Simulation summary

1. rock-salt titanium carbide, -2% uniaxial strain along [001]: GFN1-xTB (tight binding) energy relative to the unstrained cell 4.708 meV/atom, uniaxial stress, positive in tension -7.969 GPa